DFT results

With PET-MAD-S 1.6 (machine-learned potential), we obtain for orthorhombic VWMoSi6 [Fmm2] a bulk modulus B of 191 GPa.

With optB86b-vdW, we obtain for a (001) film of Mo2Fe (about 13 Å thick ({110} on the underlying cubic axes)) a work function of 5.12 eV.

With PBEsol, we obtain for trigonal GePbCSn(11-20) [P3m1] (8.1 Å thin film) an E_surf of 0.51 J/m^2.

Calculations on antimony substituting for silicon (Sb_{Si}) (next to 3 Si and 1 Sn) in rhombohedral SnSi3 [R3m] (1 in every 21 substituted) with RPBE (remark: doubtful: it includes the strain energy of another functional's geometry) yield an energy of substitution of 0.48 eV.

Calculations on a (110) film of GaBi (about 11 Å thick, with As for the outermost Bi) with PBEsol yield a nearest-neighbor distance averaged over all atoms of 2.592 Å, a separation of the outermost nuclei along the surface normal of 8.745 Å and a distance from a substituted site to the nearest host atom in the film of 2.452 Å.

Calculations on hexagonal Ti3Ag(0001) [P6_3/mmc] (9.6 Å thin film) with LDA (remark: doubtful: it includes the strain energy of another functional's geometry) yield an E_surf of 1.96 J/m^2.

Calculations on Heusler CrFe2Al(110) (4.0 Å thin film) with PBEsol (remark: doubtful) yield a magnetization M of 0.49 μB/atom.

Calculations on orthorhombic Zn2CdS3 [Cmc2_1] with PBE yield a V/N of 22.0 Å3/atom.

Calculations on a sheet of HfSSe with PBEsol yield a CBM depth below vacuum of 5.03 eV.

With AM05, we obtain for trigonal TiSi3C4(11-20) [P3m1] (6.3 Å thin film) a CBM depth below vacuum of 3.65 eV.

Calculations on L12 Ni3Pd(111) (8.4 Å thin film) with PBE yield an E_surf of 1.70 J/m^2.

Experimentally, bulk Cu0.75Ni0.25 (alloy, Fm-3m) has a band gap of 0 eV (metallic, no gap). With PBEsol, we obtain for cubic Cu3Ni(111) [Pm-3m] (6.1 Å thin film) a computed electronic band gap of 0.00 eV.

With PET-MAD-S 1.6 (machine-learned potential), we obtain for trigonal AuCuSn2 [P-3m1] a Voigt–Reuss–Hill shear modulus of 27.68 GPa, a Hill-averaged Young's modulus of 74.68 GPa, a single-crystal elastic constant C11 of 111.2 GPa, a single-crystal elastic constant C12 of 71.54 GPa, a single-crystal elastic constant C13 of 56.19 GPa and a single-crystal elastic constant C33 of 154.5 GPa.

Calculations on tetragonal IrPd [P4/mmm] with MACE-MPA-0 (machine-learned potential) yield a bulk modulus B of 261 GPa.

Calculations on orthorhombic PdNiGe2(100) [Pmn2_1] (5.2 Å thin film) with PBEsol yield a nearest-neighbor distance averaged over all atoms of 2.353 Å, a slab thickness between the outermost nuclei of 3.533 Å and a shortest interatomic distance of 2.299 Å.

With LDA, we obtain for tetragonal MnFeNi2Pt4 [I4/mmm] a density of electronic states g(E) within roughly 0.4 eV on either side of the Fermi level of 0.984 states/eV per atom, a DOS spin polarization near EF of -10.87 % and a largest atomic spin magnetic moment of 3.298 μ_B.

With LDA, we obtain for In5GaAs6 [Pm] a V/N of 26.6 Å3/atom.

Calculations on rhombohedral K2ClI(11-20) [R-3m] (11.4 Å thin film) with HSE06@PBE yield a computed electronic band gap of 4.69 eV.

With PBEsol, we obtain for the (110) surface of MnRh [Pm-3m] (6.3 Å film) a nearest-neighbor distance averaged over all atoms of 2.542 Å, a slab thickness between the outermost nuclei of 4.372 Å and a shortest interatomic distance of 2.484 Å.

Calculations on bismuth substituting for ruthenium (Bi_{Ru}) in orthorhombic ZrRuO4 [Cmmm] (1 in every 4 substituted) with PET-OMat-S (machine-learned potential) yield an energy of substitution of -0.32 eV.

With r²SCAN, we obtain for monoclinic PtNi3(100) [C2/m] (12.7 Å thin film) a density of electronic states g(E) within roughly 0.2 eV on either side of the Fermi level of 0.993 states/eV per atom, a DOS spin polarization near EF of -67.40 % and a largest atomic spin magnetic moment of 0.997 μ_B.

With PBE, we obtain for rhombohedral La4Zr3O12 [R-3] (remark: doubtful: it includes the strain energy of another functional's geometry) a formation enthalpy of -3.51 eV atom⁻¹.

With PBE, we obtain for tetragonal Ba3SrSn4O12 [P-42m] a crystal density of 6.734 g/cm³, a nearest-neighbor distance averaged over all atoms of 2.223 Å, a lattice parameter a of 5.859 Å, a unit-cell edge length c of 8.380 Å, a mean separation ⟨d⟩ between strontium and its 8 closest neighbors of 2.812 Å and a mean separation ⟨d⟩ between barium and its 8 closest neighbors of 2.856 Å.

Calculations on rhombohedral In3GaO6 [R3] with PBEsol yield a V/N of 11.9 Å3/atom.

Calculations on trigonal Pt2Ga3 [P-3m1] with PBE yield a density of electronic states g(E) within roughly 0.4 eV on either side of the Fermi level of 0.220 states/eV per atom.

With LDA, we obtain for a freestanding sheet of trigonal ZrSeTe [P3m1] (number of layers: 3) a density of electronic states g(E) within roughly 0.2 eV on either side of the Fermi level of 0.259 states/eV per atom.

With LDA (VWN), we obtain for a freestanding sheet of 1T-TaS2 [P-3m1] (1 ML) a density of electronic states g(E) within roughly 0.2 eV on either side of the Fermi level of 0.504 states/eV per atom.

With PBEsol, we obtain for bcc Nb(110) (13.9 Å thin film) a density of electronic states g(E) within roughly 0.2 eV on either side of the Fermi level of 1.369 states/eV per atom.

With PBE, we obtain for 2H-AuAlO2(10-10) (7.6 Å thin film) a CBM depth below vacuum of 4.58 eV.

Calculations on cubic CaMgCr4O8 [F-43m] with PBEsol (remark: not the ground state) yield an effective mass of electrons of 1.01 m0.

Calculations on a (110) slab of SrCaPBr (thickness: approx. 9 Å, indexing: ordered cell) with HSE06 yield a computed electronic band gap of 1.32 eV.

With rev-vdW-DF2, we obtain for a neutral vacancy on the carbon sublattice (v_{C}) (next to 2 Ta and 4 V) in tetragonal Ta2VC3 [I4/mmm] (30-atom supercell, elemental reference states) (remark: doubtful: it includes the strain energy of another functional's geometry) a defect formation energy of 0.22 eV.